DFT results

Formula, Symmetry, System, Theory, Remark, Result
α-cristobalite SiO2(101) with 4.9 Q³ silanols/nm², -, "O atom (in C3H9O4Si; bonded to O and Si; accepting an H bond from O) of the adsorbed product of the step O-SiHMe(OEt)* + O3 → O-SiMe(OEt)(OOOH)* (earlier: SiHMe(OEt)2 binds at O-H and loses OEt as EtOH), at a coverage of 0.61/nm²", r2SCAN on r2SCAN+rVV10 geometries, "the product may have lower forms; less sure, as electrons probably drifted into a level that the hole pulls down", "Bader atomic charge q(O) in the core-hole final state, hole charge counted -0.51 e; increase in the adsorbate's Bader electron population with the core hole (an overestimate of the charge transfer) 0.13"
4H-SiC, P63mc, "vanadium (V, which isn't a vacancy) on Si's site next to a vacancy of C, 4H polytype, charge +2, spin 1/2, on the hexagonal site of C and the quasi-cubic site of Si, about Cs symmetry, nucleus: Si with 4 C at 1.88 to 1.91 Å, 3.31 Å from the atom with the most spin", r2SCAN on HSE06 geometries, the isotropic part lacks core polarization, A_iso(²⁹Si) -29.8 MHz; A_dip(²⁹Si) (A∥ = A_iso + 2A_dip) -2.02 MHz